With phonons at Γ and the response to a field (r²SCAN+rVV10), we obtain for Ge₂TeSe in No. 160 (temperature: 900, bands: hse06, carriers: electrons, doping: 19) a relative permittivity ε_r (static, AMSET input) of 72.6 and an effective polar phonon energy of 21 meV.
With r²SCAN+U, we obtain for Tl₃MoNF₅ in No. 1 (remark: the magnetic order is undecided) a maximum local moment m_max of 0.49 μ_B, a saturation magnetisation μ_0M_s of 0.06 T and a ferromagnetic stabilization energy relative to the lowest competing magnetic order of 0.0 meV per magnetic atom.
Calculations on the Li₂Ag₄Te₃(011̄1) surface in No. 164 with r²SCAN+D4 yield an ionisation energy of 4.6 eV.
With r2SCAN meta-GGA, we obtain for the YAuO₂(011̄2) surface in No. 166 an ionisation energy of 5.3 eV.
With G0W0 with the Bethe-Salpeter equation (from r²SCAN), we obtain for Ca₄CoHf₅Ti₅TaO₂₈ in No. 1 a computed E_g^opt (G0W0+BSE) of 1.44 eV, an energy of the lowest-lying direct excitonic state at the G₀W₀+BSE level of 1.47 eV and a computed exciton binding energy E_b accounted for in the optical band gap of 1.94 eV.
Calculations on the LiMgTi₂TaC₂O₃(103̄) surface in No. 11 with r2SCAN meta-GGA yield a work function of 3.3 eV.
Calculations on the CaSe(202̄1) surface in No. 194 with r2SCAN meta-GGA yield a surface formation energy of 0.7 J/m2.
With r²SCAN+U, we obtain for VO₂ in No. 51 a maximum local moment m_max of 0.85 μ_B, a saturation magnetisation μ_0M_s of 0.39 T and a ferromagnetic stabilization energy relative to the lowest competing magnetic order of 5 meV per magnetic atom.